{"compound": "NiPd2F6", "space_group": "Pnnm", "method": "r2SCAN+U", "calculated direct band gap [eV]": 1.68}
{"compound": "Ti3C2 MXene", "space_group": "P63/mmc", "method": "r²SCAN", "calculated band gap [eV]": 0.0}
{"compound": "α-Ni2P2O7", "method": "r2SCAN+U", "incompressibility [GPa]": 138}
{"compound": "Ag1 Bi1 Li2", "space_group": "Pnma", "system": "start: HSE06", "method": "G0W0 from HSE06 with spin-orbit coupling", "class margin from G₀W₀ quasiparticle energies [eV]": 0.00, "signed inversion gap at the G0W0 level (negative when bands are inverted) [eV]": 0.00, "lasting inversion energy from one-shot GW [eV]": 0.00}
{"compound": "In2 O5 W2", "space_group": "P21/c", "method": "r2SCAN+rVV10", "remark": "the magnetic order is undecided", "magnetic moment [μ_B/atom]": 0.0}
{"compound": "H1 Mn2 Rh2(001)", "space_group": "Cmce", "method": "r²SCAN", "surface energy σ [J/m2]": 1.6}
{"compound": "Be3 Fe1 H4", "space_group": "P-43m", "method": "PBEsol", "calculated band gap [eV]": 1.6}
{"compound": "Co3 Ir1 S8 Zn2(10-11)", "space_group": "R-3m", "system": "without spin polarization", "method": "r²SCAN", "ionization potential [eV]": 4.9}
{"compound": "BaBe(BF4)F3", "space_group": "P21", "system": "(101) surface", "method": "r²SCAN", "surface energy σ [J/m2]": 0.3}
{"compound": "Cu1 Hf2 Si3", "space_group": "P63/mmc", "method": "r²SCAN", "formation energy [eV per atom]": -0.4}
{"compound": "Cs1 In1 O4 Si1", "space_group": "C2221", "method": "r2SCANh", "volume [Å³/atom]": 18}
{"compound": "Fe1 Li1 Se2", "space_group": "Cm", "method": "HSE06", "formation energy [eV per atom]": -0.8}
{"compound": "YMnInO5", "space_group": "Cm", "method": "r2SCAN+U", "volume [Å³/atom]": 12}
{"compound": "Ge1 Sc1 V2", "space_group": "P42/n", "method": "r²SCAN", "crystal density [g/cm³]": 5.37, "ΔE vs. competing phases [meV per atom]": 201, "atomisation energy per atom [eV per atom]": 4.64, "total DOS at the Fermi energy [per eV per atom]": 0.54}
{"compound": "Au2 O5 Ti1 Zr1", "space_group": "R-3m", "method": "r2SCAN+U", "magnetic moment [μ_B/atom]": 0.0}
{"compound": "Sn1 V2(110)", "space_group": "I4/mmm", "method": "r²SCAN", "surface energy σ [J/m2]": 1.4}